| crystal | case | method | interatomic F-S distance in the activated complex (bond cleaved by the reaction) [Å] | lower bound on the barrier's imaginary frequency along the reaction coordinate at the transition state [cm^-1] |
|---|---|---|---|---|
| clean Re(0001) surface | etch step SF6(g) → 3 F (each on 1 Re) + SF3 (near the surface, with no covalent bond to it), where the SF3 is held as a cation (SF6 breaking its S-F bond), 1.05 nm² supercell | r2SCAN+rVV10 | 1.69 | 362 |